[DFT-LDA] ZrMo3S4Se2Te2 (P1) (remark: doubtful: it includes the strain energy of another functional's geometry): heat of formation = -0.83 eV atom⁻¹
[PET-OMat-S (machine-learned potential)] AuCuInGaTe3Se (P1): K0 = 45 GPa
[DFT-LDA] CaZnCuGe2 (I-4m2): density of states N(E) averaged over approximately EF ± 0.2 eV = 0.191 states/eV per atom
[LAK] MgSn2S2Se (Immm): calculated Eg (direct) = 1.348 eV